First-principles data

Formula & Space group & Method & Result \\
\hline
tetragonal Ir₂TaAl & I4/mmm & r2SCAN meta-GGA & N(E_F) including spin-orbit coupling 0.18 per eV per atom; cohesive energy with SOC 6.80 eV atom⁻¹ \\
orthorhombic SrPt₂Be₂ & Fddd & r2SCAN meta-GGA & N(E_F) including spin-orbit coupling 0.08 per eV per atom \\
Mg3Hf2NbN6 & C2/m & r2SCAN meta-GGA & N(E_F) including spin-orbit coupling 0.16 per eV per atom; cohesive energy with SOC 5.86 eV atom⁻¹ \\
tetragonal Sc₂Rh₅SnGe₂ & P4/mbm & r2SCAN meta-GGA & N(E_F) including spin-orbit coupling 0.44 per eV per atom \\
Mg2IrSi2 & C2/m & r2SCAN meta-GGA & N(E_F) including spin-orbit coupling 0.26 per eV per atom; cohesive energy with SOC 4.30 eV atom⁻¹ \\
orthorhombic TlMn₂OsO₈ & Cmmm & r²SCAN+U & N(E_F) including spin-orbit coupling 0.26 per eV per atom \\
tetragonal CaY₄Pt₅ & P4/mmm & r2SCAN meta-GGA & N(E_F) including spin-orbit coupling 0.47 per eV per atom; cohesive energy with SOC 5.60 eV atom⁻¹ \\
monoclinic Sc₄GeSbSe₂ & P2/m & r2SCAN meta-GGA & N(E_F) including spin-orbit coupling 0.27 per eV per atom \\
MgIn4SnSe8 & R3m & r²SCAN+rVV10 & N(E_F) including spin-orbit coupling 0.27 per eV per atom \\
orthorhombic Hf₆CoPt₂ & Amm2 & r2SCAN meta-GGA & N(E_F) including spin-orbit coupling 0.83 per eV per atom; cohesive energy with SOC 6.25 eV atom⁻¹ \\
Ba6Au2TlI3 & C2/m & r²SCAN+rVV10 & N(E_F) including spin-orbit coupling 0.47 per eV per atom \\
orthorhombic CaIn₃Sn₂ & Cmmm & r2SCAN meta-GGA & N(E_F) including spin-orbit coupling 0.54 per eV per atom \\